| formula | system | method | remark | insertion energy per H into the vacancy from H2 gas, empty charge state 0, filled charge state +1, EF = CBM (negative means favourable) [eV] | insertion energy per H into the vacancy from H2 gas, empty charge state +2, filled charge state +1, EF = CBM (negative means favourable) [eV] |
|---|---|---|---|---|---|
| O vacancy with one H inside, in amorphous InHfO (cation ratio In:Hf = 5:1) | avg. over sites | DD-PBE0 | a learned potential made the glass; not checked against measurements | 0.03 | -0.41 |
| O vacancy with one H inside, in amorphous InSnO (cation ratio In:Sn = 1:1) | avg. over sites | DD-PBE0 | a learned potential made the glass; not checked against measurements | -0.04 | -0.57 |
| O vacancy with one H inside, in amorphous InGeO (cation ratio In:Ge = 5:1) | avg. over sites | r2SCAN | a learned potential made the glass; not checked against measurements | -0.66 | 0.02 |
| an O vacancy holding one H in amorphous In-Nb oxide (In:Nb = 5:1) | mean over sites | HISS | a learned potential made the glass; not checked against measurements | -0.01 | -0.48 |